First-principles data

| crystal | space group | case | functional | plasma energy of the free electrons [eV] |
|---|---|---|---|---|
| Ta2SnIn2O6 | C2/m, No. 12 | - | r²SCAN+rVV10, from the optical spectrum | 5.02 |
| Sc4Sr3O8 | R-3m, No. 166 | - | r²SCAN, from the optical spectrum | 3.55 |
| Bi8Se | P-3m1, No. 164 | - | r²SCAN+rVV10, from the optical spectrum | 7.36 |
| Cu7Ge2 | P-62m, No. 189 | - | r²SCAN, from the optical spectrum | 6.16 |
| Cu3Mg2Li | P63/mmc, No. 194 | - | r²SCAN, from the optical spectrum | 6.03 |
| MnY2Te7 | Cmmm, No. 65 | - | r²SCAN+rVV10, from the optical spectrum | 5.67 |
| cubic perovskite BiKO3 | Pm-3m, No. 221 | wavelength: 633, thickness: 10 | r²SCAN, from the optical spectrum | 2.52 |
| ZrSc2NaO2N2 | R-3m, No. 166 | - | r²SCAN+rVV10, from the optical spectrum | 3.70 |